Q: What does PBEsol give for SrHfO3 (perovskite, 8 f.u.) with Y-for-Hf substitution (×2) and O vacancy (×1) (Pm-symmetry configuration, lowest in energy of those found, stress σ = 0, pseudocubic directions with c ≥ b ≥ a) (remark: not checked against measurements; includes local shifts around the defects)?
A: The site-averaged Hf polar displacement δa is 0.000 Å, the average polar displacement of Hf along b is 0.024 Å, the mean polar displacement Δ_Hf along c is 0.031 Å and the ionic polarization calculated from formal charges is 3.5 μC/cm².

Task: estimate the rev-vdW-DF2//r2SCAN+rVV10 result for the reaction SnCl2* + 2 F* → Sn vacancy + SnF2Cl2(g) at a top Sn atom (originally bonded to 6 F) on SnF4(001) (1.65 nm² cell) (remark: not checked against measurements; a state may be metastable).
Answer: desorption energy of the volatile etch product 2.49 eV

Q: What does transition-state theory on optB88-vdW//r2SCAN+rVV10 give for phenol adsorbed on a-SiO2 with a surface OH coverage of 4.1 per nm² (lateral cell area: 1.45 nm²) (remark: not checked against measurements; one patch of a glass that a learned potential made; the reference surface relaxed to a lower form; the slab has a lower form)?
A: The molecular desorption activation energy from the local Arrhenius slope at 250 °C is 1.21 eV, the log10 of the first-order rate constant for molecular desorption in s⁻¹ at 150 °C is 3.7, the log10 of the first-order rate constant for molecular desorption in s⁻¹ at 250 °C is 6.5, the log10 of the first-order rate constant for molecular desorption in s⁻¹ at 350 °C is 8.3 and the log10 of the first-order rate constant for molecular desorption in s⁻¹ at 450 °C is 9.6.

Q: What does rev-vdW-DF2 with HSE06 band edges give for a chromium-on-aluminum substitution (Cr_Al) in AlN (Δμi = 0 for all elements, relative to the elemental phases) (remark: not checked against measurements)?
A: The formation energy for EF in the middle of the band gap is 3.37 eV and the ground-state defect charge for EF − EV = Eg/2 is 1 e.

Q: What does r2SCAN give for an In atom (neighbours O at 2.06, 2.12, 2.16 and 2.18 Å; H at 1.87 Å; nearest metal Zn at 3.08 Å; 1.87 Å from the defect) at an O vacancy holding one H (charge +1; as H on metal; the missing O was bonded to 3 In; nearest metals In at 2.1 Å, In at 2.2 Å, In at 2.6 Å, Zn at 3.3 Å and Zn at 3.5 Å) in amorphous In-Ga-Zn oxide (In:Ga:Zn = 3:1:2) (remark: not checked against measurements; a learned potential made the glass; without the cell's charged background, about 0.2 eV higher per unit of positive charge; with the core hole its sign may differ)?
A: The initial-state contribution to the In 1s binding energy shift from the average over In atoms in the defect-free film is 0.10 eV and the In 1s binding energy shift without final-state effects, relative to the same atom in the absence of the defect is 0.24 eV.

Task: estimate the RPBE ΔSCF on r2SCAN+rVV10 geometries result for a Si atom (in H9NSi3; bonded to 4 H and N, and to N of the surface) of reacted trisilylamine (rearranged) on bare TiN(100) (coverage 0.86 per nm²) (remark: its lab check passed, but had no case like this; other products may be lower).
Answer: binding energy of the Si 2p3/2 photoemission line (zero at the Fermi level, calibrated using one measured line) 101.37 eV

Task: estimate the r2SCAN+rVV10 result for a surface Ni atom (bonded to H, 6 Al and 4 Ni; 0.2 Å below the adsorbate-free surface's top heavy atom; one of 3 alike) beside reacted trisilylamine (split into H7NSi3 (on Al and Ni) and 2 × H (on Ni)) on bare NiAl(110) (coverage 1.08 per nm²) (remark: other products may be lower).
Answer: d_Ni-H 1.70 Å, minimum bond distance r_min(Ni–Al) 2.38 Å, longest Ni–Al bond length 2.52 Å, smallest bonded Ni–Ni distance 2.75 Å and Ni-Ni bond length (max) 2.92 Å

Task: estimate the transition-state theory on PBEsol result for a single Ru adatom on Cu(100) with Co in a quarter of its top layer (remark: not checked against measurements; a lower route may have been missed; the added element's arrangement is assumed; the prefactor is assumed, and may be tenfold off).
Answer: adatom-surface atom exchange rate per path at 25 °C 220 s⁻¹, adatom-surface atom exchange rate per path at 100 °C 25000 s⁻¹, adatom-surface atom exchange rate per path at 250 °C 5.8e+06 s⁻¹ and adatom-surface atom exchange rate per path at 400 °C 1.2e+08 s⁻¹

Task: estimate the r2SCAN+rVV10 result for the band of the antisymmetric deformation of SiH3 bonded to Si (2 modes per cell) at the reacting site after the step SiH3Cl(g) → SiH3* + Cl* (at two bonded surface atoms (bare Si and bare Si)) on Si(110) slab with H atoms on the remaining surface sites (lateral cell size 1.3 nm²) (remark: not checked against measurements; this method's intensities are noisy on Si and Ge, and weak ones by twofold or more; the product may have lower forms).
Answer: IR intensity per cell with the field normal to the surface 2.1 km/mol

Q: What does ωB97M-V//ωB97X-D3(BJ) give for the H⁻ + SnHI2 dissociation channel of isolated SnH2I2⁻ (remark: not checked against measurements)?
A: The fragmentation energy at 0 K is 3.94 eV.

Q: What does rev-vdW-DF2 give for CH3CH2OH adsorbed on Ir(111) (remark: this method missed its lab check on binding energies)?
A: The ΔG_ads (harmonic approximation, 200 °C, 10 Pa) is 0.45 eV, the ΔG_ads (harmonic approximation, 300 °C, 10 Pa) is 0.69 eV and the ΔG_ads (harmonic approximation, 400 °C, 10 Pa) is 0.93 eV.

Task: estimate the HSE06 result for a phosphorus-on-tungsten substitution (P_W) in 2H-Se2W.
Answer: d_min(P–Se), q = 0 2.36 Å, off-center displacement of P (charge state 0) 0.81 Å, d_min(P–Se), q = -1 2.37 Å and off-center displacement of P (charge state -1) 0.81 Å